DFT results

When W substituting for Nb (site 2 of 2) in TaNb2N3 in Imm2 (1 in 8) is calculated with PBEsol, the electronic density of states near the Fermi level (within about 0.4 eV) is 0.107 states/eV per atom.